| Compound | Space group | Functional | Result |
|---|---|---|---|
| Ir2NiSi6 | I4/mmm | WC | electronic DOS in a window of about ±0.2 eV centered on the Fermi energy 0.274 states/eV per atom |
| CuIn2Bi2 | I4mm, #107 | DFT-r2SCAN | electronic DOS in a window of about ±0.2 eV centered on the Fermi energy 0.477 states/eV per atom |
| Mo2RhNiAl4 | R-3m, #166 | DFT-PBE | electronic DOS in a window of about ±0.2 eV centered on the Fermi energy 1.110 states/eV per atom |
| Ba2RuTaO6 | P4/mmm | DFT-PBEsol | electronic DOS in a window of about ±0.2 eV centered on the Fermi energy 0.306 states/eV per atom; spin polarization near the Fermi level -27.19 %; largest atomic spin magnetic moment 0.712 μ_B |